DFT results

## MnBa2B6O12 (No. 148)
r2SCAN+U and HSE06 results
static relative permittivity: 7.6

## Ba3SeS2 (No. 71)
r2SCAN and r2SCAN+rVV10 results
static relative permittivity: 12.6

## MgZnTi2O6 (R3)
r²SCAN results
static relative permittivity: 21.3

## AlY3O6 (No. 36)
r²SCAN results
static relative permittivity: 13.2

## Rb2GeSi3O9 (P63/m)
r²SCAN results
static relative permittivity: 6.7

## Zr6CoCl15 (No. 229)
r²SCAN results
static relative permittivity: 9.8

## M-europium tantalate
r2SCAN and HSE06 results
static relative permittivity: 18.8

## MgCoMnO4 (P2/m)
r2SCAN+U and HSE06 results
static relative permittivity: 10.6

## Cu2LaO4 (No. 88)
r2SCAN and HSE06 results
static relative permittivity: 12.8

## Fe2Cu2Sr3O5S2 (No. 139)
r2SCAN and PBEsol+U results
static relative permittivity: 22.6

## NSe2 (No. 1)
r2SCAN and r2SCAN+rVV10 results
static relative permittivity: 5.4

## Ca3OsO6 (P21/c)
PBEsol+U results
static relative permittivity: 25.8

## SiTeS (No. 14)
r2SCAN and r2SCAN+rVV10 results
static relative permittivity: 7.0

## MoWSeS3 (No. 156)
r2SCAN and r2SCAN+rVV10 results
static relative permittivity: 11.7

## C8H4O4Sn (No. 5)
r2SCAN and r2SCAN+rVV10 results
static relative permittivity: 5.7

## AlMnSiO5 (No. 58)
r2SCAN+U and HSE06 results
static relative permittivity: 7.1

## CoCa6N5 (No. 193)
r2SCAN and HSE06 results
static relative permittivity: 13.3

## AlIn3O6 (No. 148)
r²SCAN results
static relative permittivity: 10.7

## TlScMo2O8 (P-3m1)
r²SCAN results
static relative permittivity: 11.4

## Zn2SiTe4 (No. 121)
r2SCAN and r2SCAN+rVV10 results
static relative permittivity: 10.4

## IrSi3As2 (No. 1)
r²SCAN results
static relative permittivity: 19.9

## WZrSrO6 (No. 163)
r²SCAN results
static relative permittivity: 18.6

## Ba5P2O2 (Ima2)
r2SCAN and r2SCAN+rVV10 results
static relative permittivity: 20.1

## n = 2 Ruddlesden–Popper Ti2Sr3O7
r²SCAN results
static relative permittivity: 133.0
expt.: static permittivity = 57.9 (ceramic, at 2.5 GHz)